First-principles data

Calculations on a t-ZrO2 (101) slab in vacuum (P42/nmc, 6 cation layers) (indexed on a 3.6 × 3.6 × 5.2 Å cell, bare, doped with 1 Ge for Zr per 45 Å² cell, dopants in the outermost cation layer) with PBEsol on r²SCAN+rVV10 geometries (remark: the same calculation in r2SCAN+rVV10 missed its lab check) yield a segregation energy from the film's middle (negative if favorable) of 0.019 eV per Ge.